Simulation summary

Q: What does r2SCAN+rVV10 give for the (0001) surface of AgSb4Se7 (P-3m1)?
A: The surface energy per unit area is 0.16 J m⁻².

Q: What does DFT (r2SCAN) give for a (010)-oriented Nb<sub>5</sub>B<sub>6</sub> surface (Cmmm, no. 65)?
A: The surface energy per unit area is 3.37 J m⁻².

Task: estimate the DFT (r2SCAN) result for a (301)-oriented Hf<sub>2</sub>Be<sub>2</sub>In surface (P4/mbm, no. 127).
Answer: surface energy per unit area 2.18 J m⁻²

Task: estimate the r2SCAN+rVV10 result for a (100)-oriented Cs<sub>2</sub>HgTe surface (Fm-3m, no. 225).
Answer: surface energy per unit area 0.36 J m⁻²

Task: estimate the DFT (r2SCAN) result for a (20-1)-oriented NaV<sub>3</sub>O<sub>7</sub> surface (C2, no. 5) (remark: may be polar).
Answer: surface energy per unit area 0.78 J m⁻²

Q: What does r2SCAN+rVV10 give for a (42-1)-oriented Ag<sub>3</sub>BiSe<sub>4</sub> surface (C2/m, no. 12)?
A: The surface energy per unit area is 0.55 J m⁻².

Q: What does DFT (r2SCAN) give for the (110) surface of SrGeO3 (Pm-3m)?
A: The surface energy per unit area is 1.31 J m⁻².

Task: estimate the DFT (r2SCAN) result for a (110)-oriented chalcopyrite BeSiAs<sub>2</sub> surface.
Answer: surface energy per unit area 1.00 J m⁻²

Q: What does DFT (r2SCAN) give for the (010) surface of Ba2YInSe5 (Cmc21)?
A: The surface energy per unit area is 0.39 J m⁻².

Task: estimate the DFT (r2SCAN) result for a (21-31)-oriented Fe<sub>7</sub>PtSe<sub>16</sub> surface (R-3, no. 148).
Answer: surface energy per unit area 0.63 J m⁻²

Task: estimate the r2SCAN+rVV10 result for the (122) surface of SO2 (Aea2) (remark: perhaps lowered by a distortion).
Answer: surface energy per unit area 0.25 J m⁻²

Task: estimate the DFT (r2SCAN) result for the (041) surface of La2TlN (Cmcm).
Answer: surface energy per unit area 0.87 J m⁻²

Task: estimate the DFT (r2SCAN) result for a (001)-oriented ZrRh<sub>2</sub>Si<sub>2</sub> surface (I4/mmm, no. 139).
Answer: surface energy per unit area 1.94 J m⁻²

Q: What does DFT (r2SCAN) give for a (310)-oriented antiperovskite Co<sub>3</sub>GaN surface?
A: The surface energy per unit area is 1.61 J m⁻².

Task: estimate the DFT (r2SCAN) result for a (011)-oriented Fe<sub>6</sub>SiB<sub>2</sub> surface (Immm, no. 71).
Answer: surface energy per unit area 2.39 J m⁻²

Q: What does DFT (r2SCAN) give for the (118) surface of Zn5TeSe4 (I-4m2)?
A: The surface energy per unit area is 0.49 J m⁻².